Ca2TaVO6 (P21/c) | DFT-r2SCAN | shear modulus G: 98 GPa | Young's modulus of elasticity: 250 GPa
Li2C2O4·10H2O (P-1) | r2SCAN+rVV10 | shear modulus G: 9 GPa | Young's modulus of elasticity: 23 GPa